Calculated properties

Calculations on the point defect V_Ag⁰ in chlorargyrite (silver monochloride) with r²SCAN+rVV10 yield a net magnetic moment of the vacancy supercell relative to the pristine supercell of 0.00 μB.

Calculations on a neutral O vacancy in AgIn5Hf2(BO3)8 (space group P-1) with DFT-r2SCAN yield a net magnetic moment of the vacancy supercell relative to the pristine supercell of 0.00 μB.

With DFT-r2SCAN, we obtain for a neutral Tl vacancy in TlLaW2O8 (space group I-4) a net magnetic moment of the vacancy supercell relative to the pristine supercell of 0.00 μB.

Calculations on the point defect V_N⁰ in Hf₆MnCa₇N₁₄ (space group R-3, No. 148) with DFT-r2SCAN yield a net magnetic moment of the vacancy supercell relative to the pristine supercell of 1 μB.

Calculations on the point defect V_Ga⁰ in α-lithium metagallate with DFT-r2SCAN yield a net magnetic moment of the vacancy supercell relative to the pristine supercell of 3 μB.

Calculations on the point defect V_Se⁰ in W₈Hg₃Se₁₆ (space group P-3m1, No. 164) with r²SCAN+rVV10 yield a net magnetic moment of the vacancy supercell relative to the pristine supercell of 0.00 μB.

With DFT-r2SCAN, we obtain for a neutral Co vacancy in Co5Cu3Al7Si (space group R3m) a net magnetic moment of the vacancy supercell relative to the pristine supercell of 1.86 μB.

With DFT-r2SCAN, we obtain for the point defect V_O⁰ in IrMg₂O₄ (space group Imma, No. 74) a net magnetic moment of the vacancy supercell relative to the pristine supercell of 0.00 μB.

With DFT-r2SCAN, we obtain for a neutral Ga vacancy in Y3Ga3Mo2O12 (space group Ia-3d) a net magnetic moment of the vacancy supercell relative to the pristine supercell of 1 μB.

Calculations on the point defect V_Ni⁰ in FeNi₁₁Ca₄O₁₆ (space group P1, No. 1) with r²SCAN+U yield a net magnetic moment of the vacancy supercell relative to the pristine supercell of 2 μB.

Calculations on the point defect V_Ni⁰ in Ni₃Zr₃Sb₄ (space group I-43d, No. 220) with DFT-r2SCAN yield a net magnetic moment of the vacancy supercell relative to the pristine supercell of 0.00 μB.

Calculations on the point defect V_O⁰ in Be₂PbSi₂O₇ (space group Pmn2₁, No. 31) with DFT-r2SCAN yield a net magnetic moment of the vacancy supercell relative to the pristine supercell of 0.00 μB.

Calculations on a neutral Sn vacancy in half-Heusler HfPdSn (space group F-43m) with DFT-r2SCAN yield a net magnetic moment of the vacancy supercell relative to the pristine supercell of 0.00 μB.

Calculations on a neutral O vacancy in Y2CoHfO6 (space group P21/c) with r²SCAN+U+rVV10 yield a net magnetic moment of the vacancy supercell relative to the pristine supercell of 0.00 μB.

With DFT-r2SCAN, we obtain for a neutral S vacancy in Li2Mo3S4 (space group P1) a net magnetic moment of the vacancy supercell relative to the pristine supercell of 0.00 μB.

Calculations on the point defect V_C⁰ in Cr₂Hf₂C₃ (space group C2/m, No. 12) with DFT-r2SCAN yield a net magnetic moment of the vacancy supercell relative to the pristine supercell of 2.97 μB.